First-principles data

HfPdSi in P-62m; DFT-LDA (remark: doubtful: it includes the strain energy of another functional's geometry); formation enthalpy: -1.0 eV/atom